Simulation summary

[r2SCAN+D3(BJ)] CH7N7O4 (space group Pc), biaxial ε∥ = +0.75%, (001) plane: elastic strain energy = 0.079 meV/atom, average in-plane stress (tensile positive) = 0.176 GPa
[MEAM (force field)] MnCoFe2 (space group P4/mmm), +1.5% strain along [001], no Poisson relaxation: elastic strain energy = 1.906 meV/atom, stress along the uniaxial loading direction (positive for tension) = 3.386 GPa